DFT results

compound, space group, method, remark, enthalpy of formation [eV atom⁻¹]
Fe8CoNi3, C2/m, DFT (PBEsol), -, 0.06
CaB2C2, I4/mcm, DFT (r2SCAN), -, -0.48
Ti4B2PSe, P-6m2, DFT (r2SCAN), -, -0.98
TiNbMo3, R3m, rev-vdW-DF2, doubtful: it includes the strain energy of another functional's geometry, -0.15